| Compound | Symmetry | System | Method | Work function [eV] |
|---|---|---|---|---|
| VMoH | Cm, monoclinic | (010) surface, 4.7 Å thick | DFT-PBEsol | 4.01 |
| CsCl-type ZrRu | - | (110) surface, 9.1 Å thick | DFT-PBEsol | 4.32 |